DFT results

orthorhombic In1 Sc1 Te3 Zn1 (Pnma) | r2SCAN+rVV10 | volume 28.8 Å³ per atom
tetragonal F6 Li2 Ru1 (P42/mnm) | r2SCAN meta-GGA | quadrupole coupling size (Ru) 250 MHz | highest NQR line (Ru) 74.9 MHz